When SnGeC4 (P3m1) is calculated with PET-OMAD-S (machine-learned potential), the lowest optical-branch frequency at the BZ center (negative for an imaginary mode) is -43.27 cm⁻¹.
We ran MACE-MPA-0 (machine-learned potential) on AlFeRuTa (No. 216) and found that its lowest optical-branch frequency at the BZ center (negative for an imaginary mode) is 190.7 cm⁻¹.